TASK on r2SCAN geometries run on F-43m GaSb with [Be_Ga] = 1.1×10²¹ cm⁻³ (6.25% of Ga sites), neutral dopant repeated periodically, cell clamped at the dopant-free r2SCAN+rVV10 lattice, SO coupling ignored (remark: not checked against measurements) finished: shift of the valence band edge on doping (aligned at the host's cores) = 0.093 eV, spectral weight kept by the valence band edge = 99 %, share of the valence band edge on Be = 0.9 %, shift of the conduction band edge on doping (aligned at the host's cores) = 0.183 eV, spectral weight kept by the conduction band edge = 97 %, share of the conduction band edge on Be = 1.3 %
r²SCAN run on GaP (F-43m) at a substitutional Si doping level of 7.7×10²⁰ cm⁻³ (Ga-site dopant fraction x = 3.12%), periodically doped with neutral impurities, r2SCAN cell parameters from before doping, excluding SOC (remark: not checked against measurements) finished: shift of the valence band edge on doping (aligned at the host's cores) = -0.056 eV, spectral weight kept by the valence band edge = 98 %, share of the valence band edge on Si = 0.3 %, shift of the conduction band edge on doping (aligned at the host's cores) = -0.109 eV, spectral weight kept by the conduction band edge = 89 %, share of the conduction band edge on Si = 4.7 %
LAK on r2SCAN geometries run on BAs (F-43m) with C on 6.25% of the B sites (2.3×10²¹ cm⁻³), periodic array of neutral dopants, at the undoped r2SCAN lattice, no spin-orbit coupling (remark: not checked against measurements) finished: shift of the valence band edge on doping (aligned at the host's cores) = -0.129 eV, spectral weight kept by the valence band edge = 98 %, share of the valence band edge on C = 2.9 %, shift of the conduction band edge on doping (aligned at the host's cores) = -0.233 eV, spectral weight kept by the conduction band edge = 84 %, share of the conduction band edge on C = 10 %
TASK on r2SCAN geometries run on 2H-CdS (P6₃mc) with Ga substituting for 2.78% of the Cd, 5.5×10²⁰ cm⁻³, neutral dopant repeated periodically, cell clamped at the dopant-free r2SCAN+rVV10 lattice, SO coupling ignored (remark: not checked against measurements) finished: shift of the valence band edge on doping (aligned at the host's cores) = -0.036 eV, spectral weight kept by the valence band edge = 94 %, share of the valence band edge on Ga = 0.1 %, shift of the conduction band edge on doping (aligned at the host's cores) = -0.154 eV, spectral weight kept by the conduction band edge = 93 %, share of the conduction band edge on Ga = 5.8 %
HSE06 on r2SCAN geometries run on F-43m GaAs with [Sc_Ga] = 1.4×10²¹ cm⁻³ (6.25% of Ga sites), periodically doped with neutral impurities, r2SCAN cell parameters from before doping, excluding SOC (remark: not checked against measurements) finished: shift of the valence band edge on doping (aligned at the host's cores) = -0.149 eV, spectral weight kept by the valence band edge = 93 %, share of the valence band edge on Sc = 6.6 %, shift of the conduction band edge on doping (aligned at the host's cores) = 0.142 eV, spectral weight kept by the conduction band edge = 88 %, share of the conduction band edge on Sc = 0.4 %
r²SCAN run on InSb (F-43m) at a substitutional Sn doping level of 9.0×10²⁰ cm⁻³ (In-site dopant fraction x = 6.25%), neutral dopant repeated periodically, cell clamped at the dopant-free r2SCAN+rVV10 lattice, SO coupling ignored (remark: not checked against measurements) finished: shift of the valence band edge on doping (aligned at the host's cores) = -0.066 eV, spectral weight kept by the valence band edge = 99 %, share of the valence band edge on Sn = 1.0 %, shift of the conduction band edge on doping (aligned at the host's cores) = -0.170 eV, spectral weight kept by the conduction band edge = 95 %, share of the conduction band edge on Sn = 4.2 %
TASK on r2SCAN geometries run on beryllium-doped InAlP2 (P-4m2) containing 6.8×10²⁰ cm⁻³ of substitutional Be_In (6.25% of that sublattice), ordered alloy supercell, periodic charge-neutral doping, pristine r2SCAN lattice constants, SOC not included (remark: not checked against measurements) finished: shift of the valence band edge on doping (aligned at the host's cores) = 0.056 eV, spectral weight kept by the valence band edge = 98 %, share of the valence band edge on Be = 0.5 %, shift of the conduction band edge on doping (aligned at the host's cores) = 0.069 eV, spectral weight kept by the conduction band edge = 99 %, share of the conduction band edge on Be = 0.8 %
TASK on r2SCAN geometries run on F-43m InP with [Ca_In] = 1.2×10²¹ cm⁻³ (6.25% of In sites), neutral dopant repeated periodically, cell clamped at the dopant-free r2SCAN+rVV10 lattice, SO coupling ignored (remark: not checked against measurements) finished: shift of the valence band edge on doping (aligned at the host's cores) = 0.035 eV, spectral weight kept by the valence band edge = 95 %, share of the valence band edge on Ca = 2.6 %, shift of the conduction band edge on doping (aligned at the host's cores) = 0.190 eV, spectral weight kept by the conduction band edge = 89 %, share of the conduction band edge on Ca = 0.1 %
LAK on r2SCAN geometries run on GaAlAs2 (P-4m2) with Be on 12.5% of the Ga sites (1.4×10²¹ cm⁻³), ordered alloy, periodic array of neutral dopants, at the undoped r2SCAN lattice, no spin-orbit coupling (remark: not checked against measurements) finished: shift of the valence band edge on doping (aligned at the host's cores) = 0.107 eV, spectral weight kept by the valence band edge = 99 %, share of the valence band edge on Be = 1.3 %, shift of the conduction band edge on doping (aligned at the host's cores) = 0.165 eV, spectral weight kept by the conduction band edge = 96 %, share of the conduction band edge on Be = 2.0 %
TASK on r2SCAN geometries run on InGaZnO4 (space group R3m) with 6.25% Ce substitution on the Ga sublattice (7.7×10²⁰ cm⁻³), Ga/Zn layer-ordered crystal, periodic neutral dopants, pristine r2SCAN cell, no SOC (remark: not checked against measurements; its carriers are neither clearly free nor bound) finished: shift of the valence band edge on doping (aligned at the host's cores) = 0.004 eV, spectral weight kept by the valence band edge = 96 %, share of the valence band edge on Ce = 0.1 %, spin splitting of the valence band edge (minority minus majority) = 0.000 eV
LAK on r2SCAN+rVV10 geometries run on MoSe2 (2H polytype, P63/mmc) containing 6.7×10²⁰ Os atoms per cm³ on 4.17% of its Mo lattice sites, bulk, supercell with neutral dopants, fixed undoped r2SCAN+rVV10 lattice, Wyckoff site symmetry mm2, spin-orbit coupling omitted (remark: not checked against measurements; another form is close in energy, and other methods may prefer it) finished: shift of the valence band edge on doping (aligned at the host's cores) = -0.064 eV, spectral weight kept by the valence band edge = 90 %, share of the valence band edge on Os = 4.7 %, shift of the conduction band edge on doping (aligned at the host's cores) = -0.054 eV, spectral weight kept by the conduction band edge = 79 %, share of the conduction band edge on Os = 7.9 %
HSE06 on r2SCAN+rVV10 geometries run on MoS2 (2H polytype, P63/mmc) containing 7.7×10²⁰ C atoms per cm³ on 2.08% of its S lattice sites, layered bulk, neutral dopants in a periodic supercell, undoped r2SCAN+rVV10 lattice parameters, without SOC (remark: not checked against measurements) finished: shift of the valence band edge on doping (aligned at the host's cores) = -0.175 eV, spectral weight kept by the valence band edge = 80 %, share of the valence band edge on C = 3.5 %, shift of the conduction band edge on doping (aligned at the host's cores) = 0.071 eV, spectral weight kept by the conduction band edge = 90 %, share of the conduction band edge on C = 0.4 %
r²SCAN run on oxygen-doped GaAlAs2 (P-4m2) containing 6.8×10²⁰ cm⁻³ of substitutional O_As (3.12% of that sublattice), chemically ordered alloy, neutral supercell dopants, host r2SCAN lattice constants, m site symmetry, SOC neglected (remark: not checked against measurements; another form is close in energy, and other methods may prefer it) finished: shift of the valence band edge on doping (aligned at the host's cores) = -0.077 eV, spectral weight kept by the valence band edge = 89 %, share of the valence band edge on O = 1.0 %, spin splitting of the valence band edge (minority minus majority) = 0.014 eV
r²SCAN run on MgZnO2:Al (space group Pmc2₁) with Al substituting 6.25% of Zn, [Al_Zn] = 1.3×10²¹ cm⁻³, ordered alloy supercell, periodic charge-neutral doping, pristine r2SCAN lattice constants, SOC not included (remark: not checked against measurements) finished: shift of the valence band edge on doping (aligned at the host's cores) = -0.035 eV, spectral weight kept by the valence band edge = 88 %, share of the valence band edge on Al = 0.0 %, shift of the conduction band edge on doping (aligned at the host's cores) = -0.055 eV, spectral weight kept by the conduction band edge = 100 %, share of the conduction band edge on Al = 1.1 %